Calculated properties

ZnCdRh4O8 (F-43m, #216)
functional: GGA-PBEsol
formation energy: -0.95 eV atom⁻¹

Mo3ReS8 (Imm2, #44), +2.4% uniaxial strain along [100]
functional: LDA
strain energy: 5.270 meV atom⁻¹
applied uniaxial stress (σ > 0 for tension): 3.946 GPa